{"formula": "SnSiO4", "sg": "Cmmm", "case": "-0.75% biaxial strain in the (001) plane", "xc": "PBE", "static dielectric constant": 14.0}
{"formula": "ferroelectric LiNbO3", "sg": "R3c", "case": "+1.6% uniaxial strain along [0001], other dimensions held", "xc": "PBEsol", "static dielectric constant": 37.0, "observed": "unstrained LiNbO3 (R3c): static permittivity 28 (single crystal, 298 K, component along modulating field)"}
{"formula": "CaCl2-type calcium dibromide", "sg": "Pnnm", "xc": "PBEsol", "static dielectric constant": 7.5}
{"formula": "Ga7AlN8", "sg": "P-4m2", "xc": "PBEsol", "static dielectric constant": 10.2}
{"formula": "2H-aluminium phosphide", "case": "at p = 4 GPa", "xc": "PBEsol", "static dielectric constant": 10.5, "observed": "AlP (F-43m) at ambient pressure: static permittivity 9.8 (300 K)"}
{"formula": "4H-zinc(II) sulfide", "case": "shear strain of +1.5% between the [11-20] and [1-100] directions", "xc": "PBEsol", "static dielectric constant": 8.9, "observed": "unstrained ZnS (cubic, F-43m): static permittivity 8 (298 K)"}
{"formula": "ZnSiO3", "sg": "Imm2", "case": "started as Imm2", "xc": "PBEsol", "static dielectric constant": 13.0}
{"formula": "YSc2InN4", "sg": "I-4m2", "xc": "PBEsol", "remark": "doubtful", "static dielectric constant": 72.3}